First-principles data

HgPtTi in P4/nmm by rMS-RPBEl → V/N 17.6 Å³/atom
CdBeSi2As4 in I-4, uniaxially strained by -2.25% along [001] by mBJ → calculated Eg 1.70 eV
SnHfSe3Te in P3m1 by r2SCAN+D3(BJ) → V/N 27.1 Å³/atom
B2 FeSi, (110) biaxial strain, ε = +1% by DFT-PBEsol → elastic strain energy 2.624 meV/atom, average of the two in-plane principal stresses (tension taken as positive) 4.093 GPa